First-principles data

PBE0 predicts that a complex of a S-on-O substitution and the N interstitial in baddeleyite-type HfO2 (remark: S_O–N_i(+8) may not be converged; S_O–N_i(+6) may not be converged; S_O–N_i can rearrange into a lower defect; a level of S_O–N_i may be missing) has a transition level above valence band (+8/+6) of 0.95 eV.
r²SCAN+rVV10 with HSE06 band edges predicts that a S antisite on the Se site in Ba5Se4S (space group Immm) (site 4j at 0.5 0 0.1, in the growth that favours it most) has a formation energy with Fermi level at valence band top (charge 0) of 0.14 eV.
DFT-r2SCAN gives a dilute B-on-Ge substitution in ZrCuGe2 (space group P4/nmm) a heat of solution at saturation of 2.04 eV and a change of volume of -7.9 Å³ per solute atom.
r²SCAN+rVV10 predicts that the (010) surface plane of Sr5Cd2Sb5F (space group Cmcm) (outermost layer half a plane of Sb, subsurface Sr) has a work function of 3.84 eV.